First-principles data

Formula  Case  Method  Local moment μ(SiH3) (within atomic spheres, t = 9.19 fs) [μB]  Local moment μ(SiH3) (within atomic spheres, t = 19.71 fs) [μB]  Local moment μ(SiH3) (within atomic spheres, t = 31.65 fs) [μB]  Local moment μ(SiH3) (within atomic spheres, t = 44.49 fs) [μB]  Local moment μ(SiH3) (within atomic spheres, t = 62.03 fs) [μB]  Local moment μ(SiH3) (within atomic spheres, t = 84.03 fs) [μB]
Si(110)–H (one H per top Si atom) modified by 6.4 nm⁻² of added H  recoil ejection of SiH3 from the surface, kick along the outward normal to the group SiH3 as a whole, which has 1 Si-Si bond to the surface and whose Si lies 1.36 Å below the highest atom, 1.25 nm² cell at 0 K, one trajectory after a recoil of 5.11 eV  r²SCAN molecular dynamics  0.00  0.00  0.00  0.00  0.24  0.27